Calculated properties

Within rev-vdW-DF2//r²SCAN+rVV10, the reaction O-H* + Si3H8 → O-SiH2(SiH3)* + SiH4 on amorphous Al2O3 with 7.2 OH/nm² (A = 1.11 nm² per cell) (remark: r2SCAN+rVV10 missed its lab check on barriers; a higher saddle may lie on the way; one patch of a glass that a learned potential made; other bonds change too; the slab has a lower form) is found to have a transition-state energy (relative to the separated reactants) of 0.35 eV.